{"formula": "surface reaction MoO(a) → Mo(a) + O(a) over Si-terminated Mo3Si(110) precovered by Si at 14.8 per nm²", "case": "1.35 nm² cell", "xc": "rev-vdW-DF2", "remark": "this method missed its lab check on clean surfaces' barriers; the surface itself rearranges; the layer has a lower arrangement that the search missed; the barrier may be too high, as the path starts above the reactants' lowest state; the saddle has no imaginary mode on a rigid slab; a lower path, on which other bonds change too, may exist", "reverse E_a relative to isolated adsorbed products [eV]": 1.34}
{"formula": "β-Ga2O3", "sg": "C2/m, #12", "case": "gallium-site cadmium, on the Ga site with 6 O neighbours at a mean 2.00 Å, net spin 2 μB at charge +1 and 1 μB at charge 0", "xc": "DFT-HSE06", "generalised configuration coordinate offset ΔQ between the +1 and 0 charge states [amu^½ Å]": 1.65, "largest single-atom relaxation between charge states +1 and 0 [Å]": 0.09}
{"formula": "inward hopping of O atoms at the RhAl(110) surface with Al/Rh termination", "case": "1.3 O atoms/nm², from its most stable site up to 2.15 Å deep to that 2.15 to 4.3 Å deep", "xc": "rev-vdW-DF2", "remark": "not checked against measurements", "overall energy barrier without zero-point correction [eV]": 0.38, "ZPE-corrected barrier minus uncorrected barrier [eV]": -0.01, "frequency prefactor evaluated at 300 °C [s⁻¹]": 3.3e+12}
{"formula": "the gas-phase dissociative ionization e⁻ + TiCl3(SMe) → TiCl3 + SMe⁺ (rearranged) + 2 e⁻", "xc": "PBE0-D3(BJ)//ωB97X-D3(BJ)", "remark": "not checked against measurements", "thermodynamic threshold energy at 0 K [eV]": 10.62}
{"formula": "aqueous conversion of [Ru(C10H12N2O8)(OH)]²⁻ (octahedral, doublet, ligand bound by 2 amine N and 3 carboxyl O) to [Ru(C10H12N2O8)(OH)(H2O)]²⁻ (octahedral, doublet, ligand bound by 2 amine N and 2 carboxyl O)", "case": "balanced by liquid water; ligand, in any protonation state: ethylenediaminetetraacetate", "xc": "PBE0-D3(BJ)/SMD//B3LYP-D4 with no outer waters", "remark": "not checked against measurements", "standard ΔG at 25 °C [kJ/mol]": 17.4}
{"formula": "individual S atom on the (100) surface of W", "xc": "transition-state theory on RPBE with r2SCAN+rVV10's prefactor", "remark": "the same calculation in r2SCAN+rVV10 missed its lab check on barriers", "site-to-site jump frequency per path along the second-easiest direction at 25 °C [s⁻¹]": 88, "site-to-site jump frequency per path along the second-easiest direction at 100 °C [s⁻¹]": 13000, "site-to-site jump frequency per path along the second-easiest direction at 250 °C [s⁻¹]": 3.8e+06, "site-to-site jump frequency per path along the second-easiest direction at 400 °C [s⁻¹]": 8.9e+07}
{"formula": "Zn on the Al sublattice at the Σ5 (310)[001] symmetric tilt GB of Cu3Au-type Al3Sc", "case": "one solute atom per 1.06 nm²", "xc": "RPBE", "remark": "not checked against measurements", "impurity segregation energy at the most favourable site with respect to a substitutional lattice site in bulk Al3Sc (negative = exothermic) [eV]": -0.20}
{"formula": "a-In–Ga–Zn–O with cation ratio In:Ga:Zn = 1:2:1", "case": "O atom (bonded to 2 Ga and 2 Zn; 2.72 Å from the defect) at interstitial H (charge +1; as a hydroxyl; nearest metals Zn at 2.4 Å, Ga at 2.5 Å, In at 2.7 Å, Zn at 2.8 Å and Zn at 2.9 Å)", "xc": "DFT-r2SCAN", "remark": "not checked against measurements; a learned potential made the glass; without the cell's charged background, about 0.2 eV higher per unit of positive charge; with the core hole its sign may differ", "ΔE_B(O 1s, initial state) with respect to the pristine-film O average [eV]": 0.90, "O 1s binding energy shift without final-state effects, relative to the same atom in the absence of the defect [eV]": 0.30}
{"formula": "a-InGaO (In:Ga = 1:2)", "case": "Ga atom (bonded to 4 O; 1.91 Å from the defect) at an O vacancy (charge +2; the missing O was bonded to 2 Ga; nearest metals Ga at 1.9 Å, Ga at 2.7 Å, Ga at 2.8 Å, In at 2.8 Å and Ga at 3.1 Å)", "xc": "LAK on r2SCAN geometries", "remark": "such values missed their lab check; a learned potential made the glass", "⁷¹Ga quadrupolar coupling constant C_Q [MHz]": -14.6}
{"formula": "Al2O3 layer on the (001) surface of germanium", "case": "O atom (bonded to 3 Al at 1.70 to 1.87 Å; 2.5 Å from the defect's centre; 3.1 Å into the amorphous Al2O3 from the interface) at an O vacancy (charge 0; 3.5 Å into the amorphous Al2O3 from the interface) in a stack", "xc": "PBEsol ΔSCF on HSE06 geometries", "remark": "atoms' shifts narrowly missed their lab check; one small model of the interface", "ΔBE(O 1s) vs. the interior mean of defect-free amorphous Al2O3 [eV]": -0.58, "initial-state (IS) core-level shift ΔE_IS of O 1s, with the mean binding energy inside the defect-free amorphous Al2O3 taken as zero [eV]": -0.47, "total minus initial-state O 1s BE shift, both measured from the mean line inside the amorphous Al2O3 with the defect absent [eV]": -0.11}
{"formula": "(2×2) phase of fcc-site O on Ir(111) at 1/4 ML coverage", "case": "C atom (in C9H15Pt; bonded to 3 H and Pt; 4.0 Å above the adsorbate-free surface's top heavy atom; one of 2 alike) of the adsorbed product of the step Pt(MeCp)Me3 → C9H15Pt* + H* (Pt(MeCp)Me3 dissociates at a C-H bond of the ring's methyl), coverage 0.98 per nm²", "xc": "PBEsol ΔSCF on r2SCAN+rVV10 geometries", "remark": "not checked against measurements; the product may have lower forms; a charge-transfer final state, so the main line may lie higher", "C 1s XPS chemical shift vs. C bonded to 3 H and Pt in gas-phase (MeCp)PtMe3 (adsorbate-free surface work function added) [eV]": 0.34}
{"formula": "bare GaN(10-10) surface", "case": "F atom (bonded to Si, and to Ga of the surface; F-Si 1.76 Å, F-surface Ga 2.04 Å) of intact adsorbed SiF4, coverage 1.01 per nm²", "xc": "PBEsol ΔSCF on r2SCAN+rVV10 geometries", "remark": "not checked against measurements; partly dissociated, with a bond stretched by over 18%", "F 1s core-level shift (CLS) from the line of F bound to Si in gas-phase SiF4 [eV]": -3.39}
{"formula": "corundum (Al2O3)", "case": "aluminum-site scandium, charge -1, spin 1/2, about C1 symmetry, nucleus: O with 3 Al at 1.81 to 1.95 Å and 1 Sc at 2.19 Å, 2.19 Å from the atom with the most spin, the 3rd highest in isotropic coupling's size of 3 such", "xc": "r2SCAN on HSE06 geometries", "remark": "in a test radical the isotropic part was over 25% off the all-electron value", "isotropic ¹⁷O hyperfine constant A_iso [MHz]": -13.5, "¹⁷O dipolar hyperfine coupling T (A∥ = a_iso + 2T) [MHz]": -1.31}
{"formula": "InSb", "sg": "F-43m", "case": "O on Sb's site at the intrinsic stacking fault on (111), charge +1", "xc": "HSE06 on r2SCAN geometries (VASP)", "remark": "not checked against measurements; the reference site may not be converged; uncertain by about 0.005 eV from the potential step across the fault", "dopant segregation energy at the site closest to the fault plane, taken from the side of the polar fault with the lower dopant energy, negative values meaning segregation is favored [eV]": -0.065}
{"formula": "a-In–Ga–Zn–O with cation ratio In:Ga:Zn = 1:3:2", "case": "O atom (bonded to 1 In, 2 Ga and 1 Zn; 3.83 Å from the defect) at an O vacancy with one H 3.9 Å away (charge -1; as H on metal; the missing O was bonded to 1 Ga and 3 Zn; the metals nearest to the vacant site are Ga at 1.6 Å, Zn at 1.6 Å, Ga at 2.0 Å, Ga at 3.2 Å and Ga at 3.3 Å)", "xc": "LAK on r2SCAN geometries", "remark": "such values missed their lab check; a learned potential made the glass; it may ionize in a larger cell; metals trap two of the electrons, and in HSE06 such forms are almost never as stable as charge +1", "C_Q(¹⁷O) [MHz]": 3.52}
{"formula": "bare (111)-oriented palladium surface", "case": "surface Pd atom (bonded to 9 Pd, and to C of the adsorbate; 0.2 Å above the adsorbate-free surface's top heavy atom; one of 2 alike) beside reacted GaEt3 (split into C2H5Ga (on Pd) and 2 × C2H5 (on Pd)), coverage 0.95 per nm²", "xc": "r2SCAN+rVV10", "remark": "other products may be lower", "Pd-Pd bond length (min) [Å]": 2.74, "largest bonded Pd–Pd distance [Å]": 2.90, "length of the Pd-C bond to the adsorbed species [Å]": 2.05}
{"formula": "interstitial O near the interface of SiO2 on 4H-SiC(1-100)", "case": "0.1 Å into the amorphous SiO2 from interface 2, bonded to 1 C + 2 Si at charge +2, bonded to 2 Si at charge -2", "xc": "TASK", "remark": "one site in one model; a metastable level in HSE06; its rebonding leaves an atom further out short of a bond; its depth differs with its charge; the same calculation in HSE06 missed its lab check", "thermodynamic charge-state transition energy (0/-1) measured from the valence band top of 4H-SiC [eV]": 2.61, "thermodynamic charge-state transition energy (-1/-2) measured from the valence band top of 4H-SiC [eV]": 1.18}
{"formula": "monoclinic ZrO2", "case": "zirconium-site iridium, net spin 1 μB at charge -4 and 0 μB at charge -5", "xc": "DD-r2SCAN + one-dimensional multiphonon theory with HSE06 coupling", "remark": "it has rearranged away from the named sites; one charge is never the lowest (negative U); other routes probably dominate; the repulsion is overstated; such values missed their lab check badly, and real capture can be far faster", "electron capture cross section by direct multiphonon emission at 300 K for the defect in charge state -4 [cm²]": 6.1e-23}
{"formula": "cubic RuSi", "sg": "Pm-3m, #221", "case": "complex formed by oxygen at an interstitial site and a vacant silicon site", "xc": "RPBE + defect scattering theory", "remark": "not checked against measurements", "Δρ_0/c in the dilute limit [μΩ cm per at.%]": 41.1}
{"formula": "the reaction Mo(CH2CHCHCH2)3* → Mo(CH2CHCHCH2)2(CH2CHCHCH)* + H* on Mo(110) precovered with 1.7 CH2CHCHCH2 per nm²", "case": "1.75 nm² cell", "xc": "RPBE//rev-vdW-DF2", "barrier height from the adsorbed reactant to the transition state [eV]": 0.21}
{"formula": "gaseous ReI5", "case": "name: rhenium pentaiodide", "xc": "CCSD(T)//ωB97X-D3(BJ)", "remark": "not checked against measurements; includes a large, rough spin-orbit shift; probably a little low, as the bonds to iodine come out too short", "negative-ion vertical detachment energy [eV]": 3.93}
{"formula": "O-covered cubic TaN(100) at a coverage of 15.6 O atoms/nm², starting from the clean surface", "case": "reaction H2O(g) → O(surface) + H2(g), 0.77 nm² cell", "xc": "RPBE//r2SCAN+rVV10", "remark": "not checked against measurements; a rebuilt layer, which a real surface needn't reach; r2SCAN+rVV10's magnetism here may be an artefact; the slab may be too thin; the starting surface has a lower form", "coverage-averaged reaction energy, 0 → this coverage [eV]": -1.29}
{"formula": "interstitial H near the SiO2/Ge(001) interface", "case": "7.2 Å into the Ge from interface 2, bonded to 2 Ge at charge +1, bonded to 1 Ge at charge -1, Fermi level at the VBM of Ge, against H2 molecules", "xc": "DFT-r2SCAN", "remark": "one site in one model; not checked against measurements", "formation energy of the defect with charge q = +1 [eV]": 1.34, "formation energy of the defect with charge q = 0 [eV]": 1.57, "formation energy of the defect with charge q = -1 [eV]": 1.73}
{"formula": "monoclinic HfO2", "sg": "P21/c", "case": "C on O's site next to Lu on Hf's site, charge 0, spin 1/2, on the O site with 3 Hf at a mean 2.08 Å, about C1 symmetry, nucleus: O with 1 C at 1.47 Å and 3 Hf at 2.21 to 2.22 Å, 1.47 Å from the atom with the most spin", "xc": "DD-PBE0 on HSE06 geometries", "isotropic ¹⁷O hyperfine constant A_iso [MHz]": -9.23, "¹⁷O dipolar hyperfine coupling T (A∥ = a_iso + 2T) [MHz]": -11.2, "¹⁷O quadrupolar coupling constant C_Q [MHz]": -7.38, "site spin magnetisation (Voronoi-cell integration) [electrons]": 0.068}
{"formula": "gas-phase dissociative ionization e⁻ + Co(CO)2(NO)(NMe3) → Co(CO)2(NO)⁺ + NMe3 + 2 e⁻", "xc": "PBE0-D3(BJ)//ωB97X-D3(BJ)", "remark": "not checked against measurements", "thermodynamic threshold energy at 0 K [eV]": 8.67}
{"formula": "tetragonal SrTiO3", "sg": "I4/mcm, #140", "case": "titanium-site vanadium, charge -1, spin 1, about C1 symmetry, nucleus: V with 6 O at 1.96 to 2.03 Å, part of the defect and with the most spin", "xc": "DFT-HSE06", "remark": "some of the distortion may be the host's own", "site spin magnetisation (Voronoi-cell integration) [electrons]": 1.745, "integrated s spin density inside the atomic PAW sphere [electrons]": 0.010, "PAW-sphere p spin population of the atom [electrons]": 0.014, "d-projected spin magnetization within the atom's PAW sphere [electrons]": 1.723}
{"formula": "HfZrO4", "sg": "Pc", "case": "La on Zr's site next to Ti on Hf's site, an ordered alloy, in its lowest form at each charge", "xc": "DFT-HSE06", "remark": "the pair may not be bound; the supercell may bias an open shell's anisotropy; not checked against measurements", "formation energy relative to the unstrained crystal at -1.5% hydrostatic volume strain, charge -3, Fermi energy at the valence band edge [meV]": 358, "formation energy relative to the unstrained crystal at +1.5% hydrostatic volume strain, charge -3, Fermi energy at the valence band edge [meV]": -334, "E_form(ε_biax = -2%) − E_form(ε_biax = 0), (001) plane, q = -3, E_F = E_V [meV]": 506, "E_form(ε_biax = +2%) − E_form(ε_biax = 0), (001) plane, q = -3, E_F = E_V [meV]": -495, "strain-induced shift in formation energy for charge state q = -3 with E_F at the valence band maximum, uniaxial stress along [100], ε = -1% [meV]": 13, "strain-induced shift in formation energy for charge state q = -3 with E_F at the valence band maximum, uniaxial stress along [100], ε = +1% [meV]": -16}
{"formula": "2H-MoS2", "sg": "P63/mmc, #194", "case": "iron at an interstitial site", "xc": "DD-RSH-CAM", "remark": "a lower state may be missing; less sure for a partly filled d or f shell; a charge may not be stable; this method missed its lab check", "(−/2+) transition level below the conduction band [eV]": 0.11}
{"formula": "first transition state in the aqueous cleavage of the Si-O bond of Si(OSiH3)2(O⁻)-OSiH3 (a cluster model of SiO2 in an alkali) by water (helped by H3PO4)", "case": "3 further explicit waters, etchant at 1 mol/L, associative path; at this point: Si-O forms", "xc": "ωB97M-V/SMD//B3LYP-D4", "Si–O(leaving group) Wiberg bond index": 0.62, "IAO net charge q(Si) of the central atom [e]": 1.88, "leaving-oxygen IAO charge [e]": -1.02, "forming-bond Si–O Wiberg index": 0.22}
{"formula": "vacant As site close to the coherent, pseudomorphic In0.5Ga0.5P/GaAs(001) interface", "case": "4.9 Å into the GaAs from interface 1, at a site bonded to 4 Ga", "xc": "DFT-HSE06", "remark": "one site in one model; a metastable level; this method missed its lab check", "thermodynamic charge transition level ε(+3/+2) referenced to the GaAs valence band maximum [eV]": 0.08, "CTL (+3/+2) depth below the GaAs CBM [eV]": 1.17, "thermodynamic charge transition level ε(+3/+2) referenced to the In0.5Ga0.5P valence band maximum [eV]": 0.43, "CTL (+3/+2) depth below the In0.5Ga0.5P CBM [eV]": 1.33, "thermodynamic charge transition level ε(+1/0) referenced to the GaAs valence band maximum [eV]": 0.75, "CTL (+1/0) depth below the GaAs CBM [eV]": 0.50}
{"formula": "Ge dangling bond (backed by two Si and one Ge) with N in place of the Ge near the interface of SiO2 on relaxed Si0.5Ge0.5(001)", "case": "1.4 Å into the Si0.5Ge0.5 from interface 1", "xc": "DFT-r2SCAN", "remark": "one site in one model; one charge is only metastable; the same calculation in HSE06 missed its lab check", "thermodynamic charge transition level ε(0/-1) referenced to the Si0.5Ge0.5 valence band maximum [eV]": 0.84, "thermodynamic charge transition level ε(-1/-2) referenced to the Si0.5Ge0.5 valence band maximum [eV]": 0.89}
{"formula": "bare (0001)-oriented cobalt surface", "case": "C atom (bonded to H, 2 C and Mo; C-C 1.40 to 1.42 Å, C-Mo 2.35 Å; one of 6 alike) of intact adsorbed Mo(C6H6)2, coverage 1.19 per nm²", "xc": "r2SCAN on r2SCAN+rVV10 geometries", "remark": "partly dissociated, with a bond stretched by over 18%", "Bader effective charge of carbon in the ground state [e]": -0.17, "Bader charge of C with the core hole (hole charge included) [e]": -1.30, "Bader electron gain ΔN of the adsorbate in response to core ionization (overestimates the transferred charge)": 0.88, "range of initial-state C 1s core-level shifts among like atoms (max − min) [eV]": 0.15}